Computed values

substitutional As at a Si dangling-bond site back-bonded to three N atoms near the SiO₂/Si₃N₄ interface, within non-crystalline Si₃N₄, 6.8 Å from interface no. 1
functional: r²SCAN
remark: one site in one model; one charge is only metastable; the glass itself may hold the carrier; the same calculation in HSE06 missed its lab check
transition level above valence band of amorphous Si3N4 (+2/+1): -0.02 eV
transition level above valence band of amorphous Si3N4 (+2/0): -0.17 eV
transition level above valence band of amorphous Si3N4 (+1/0): -0.33 eV

an N vacancy near the interface of amorphous Al2O3 on amorphous Si3N4, 3.1 Å into the amorphous Si3N4 from interface 2, at a site bonded to 3 Si
functional: TASK
remark: one site in one model; a metastable level in HSE06; the same calculation in HSE06 missed its lab check
transition level above valence band of amorphous Si3N4 (0/-1): 2.03 eV

H_i close to the Si(111)–Si₃N₄ boundary, interface 1, 0.3 Å deep in Si, 1 bonded N neighbours when charged +1, 1 bonded Si when charged -1
functional: HSE
remark: one site in one model; one charge is only metastable; its depth differs with its charge; this method missed its lab check
transition level above valence band of amorphous Si3N4 (+1/-1): 2.98 eV
transition level below conduction band of amorphous Si3N4 (+1/-1): 1.47 eV